{"formula": "BaRh2Ge2", "sg": "I4/mmm, no. 139", "xc": "LDA", "energy of formation [eV per atom]": -0.77}